[r2SCAN+rVV10 and r2SCAN] CdSe (space group R3m): elastic constant C11 = 74.4 GPa, elastic constant C12 = 47.1 GPa, elastic constant C13 = 40.2 GPa, elastic constant C33 = 83.3 GPa, elastic constant C44 = 12.1 GPa, elastic constant C14 = 2.1 GPa
[r2SCAN+rVV10 and r2SCAN] CaSr₂P₂ (space group Cmc2₁): elastic constant C11 = 85.7 GPa, elastic constant C12 = 27.8 GPa, elastic constant C13 = 28.5 GPa, elastic constant C22 = 69.3 GPa, elastic constant C23 = 29.8 GPa, elastic constant C33 = 52.2 GPa
[r2SCAN] Hf3O3N2 (space group Cm): elastic constant C11 = 338 GPa, elastic constant C12 = 156 GPa, elastic constant C13 = 98.7 GPa, elastic constant C22 = 329 GPa, elastic constant C23 = 132 GPa, elastic constant C33 = 320 GPa
[r2SCAN+rVV10 and r2SCAN] MgCd3S4 (space group P-43m): elastic constant C11 = 74.6 GPa, elastic constant C12 = 56.5 GPa, elastic constant C44 = 25.9 GPa
[r2SCAN+rVV10 and r2SCAN] 3R-MoSeS (space group R3m): elastic constant C11 = 210 GPa, elastic constant C12 = 53.5 GPa, elastic constant C13 = 14.1 GPa, elastic constant C33 = 45.5 GPa, elastic constant C44 = 16.6 GPa, elastic constant C14 = 4.2 GPa
[r2SCAN] RhGeS (space group P2₁): elastic constant C46 = -19.2 GPa
[r2SCAN+rVV10 and r2SCAN] TeOF₂ (space group P2₁): elastic constant C46 = -5.6 GPa
[r2SCAN+rVV10 and r2SCAN] InTe (space group R3m): elastic constant C11 = 57.4 GPa, elastic constant C12 = 18.1 GPa, elastic constant C13 = 10.8 GPa, elastic constant C33 = 27.6 GPa, elastic constant C44 = 9.5 GPa, elastic constant C14 = 2.7 GPa